Simulation summary

We ran r2SCAN+U on Mo2ScCaO8 in No. 82 and found that its mean Bader basin volume (Ca) is 10.8 Å³, its mean Bader basin volume (Sc) is 8.6 Å³, its mean Bader basin volume (Mo) is 9.9 Å³ and its mean Bader basin volume (O) is 12.8 Å³.